{"formula": "AlO4V", "sg": "I-4", "case": "silicon substituting for aluminum", "xc": "r²SCAN with HSE06 band edges", "remark": "further charges may be stable", "(+1/0) donor level above the valence band [eV]": 3.71, "donor ionization energy (+1/0) [eV]": 1.30}
{"formula": "BeTe4Zn3", "sg": "P-43m", "case": "aluminum substituting for beryllium", "xc": "HSE06", "(+1/-1) transition level above the valence band [eV]": 2.31, "(+1/-1) transition level below the conduction band [eV]": 0.47}
{"formula": "NaSmSe2", "sg": "R-3m", "case": "Na vacancy", "xc": "HSE06", "remark": "further charges may be stable; 4f levels left out", "(+1/-1) transition level above the valence band [eV]": 0.12, "(+1/-1) transition level below the conduction band [eV]": 2.42}
{"formula": "YAlO3", "sg": "Pnma", "case": "interstitial Al", "xc": "r²SCAN with HSE06 band edges", "remark": "further charges may be stable", "(+3/+2) triple donor level above the valence band [eV]": 4.70, "(+3/+2) triple donor level below the conduction band [eV]": 2.66, "(+2/+1) double donor level above the valence band [eV]": 4.89, "(+2/+1) double donor level below the conduction band [eV]": 2.47}
{"formula": "O9Te2V2", "sg": "P2_1/c", "case": "nitrogen substituting for oxygen, on the 4e position, fractional coordinates 0.19, 0.64, 0.95", "xc": "HSE06", "(+3/+2) triple donor level above the valence band [eV]": 1.09, "(+3/+2) triple donor level below the conduction band [eV]": 2.15}
{"formula": "baddeleyite (O2Zr)", "case": "sodium substituting for zirconium", "xc": "r²SCAN with HSE06 band edges", "(-1/-3) transition level above the valence band [eV]": 1.50, "(-1/-3) transition level below the conduction band [eV]": 3.71}
{"formula": "Er3NdS6", "sg": "P2_1/m", "case": "chlorine substituting for sulfur, on the 2e position, fractional coordinates 0.48, 0.25, 0.11", "xc": "r²SCAN with HSE06 band edges", "remark": "further charges may be stable; 4f levels left out", "(+1/0) donor level above the valence band [eV]": 1.76, "donor ionization energy (+1/0) [eV]": 0.04}
{"formula": "O7SeTe2", "sg": "Pmn2_1", "case": "manganese substituting for tellurium", "xc": "HSE06", "(-2/-3) triple acceptor level above the valence band [eV]": 3.91, "(-2/-3) triple acceptor level below the conduction band [eV]": 0.64}